Computed values

We ran DFT-r2SCAN on H at the bcc Mo Σ5 (310)[001] symmetric tilt GB (most stable interstitial site, solute coverage of 1 atom per 0.78 nm²) (remark: this method missed its lab check) and found that its segregation energy from an interstitial site in bulk Mo (negative if bound) is -0.77 eV.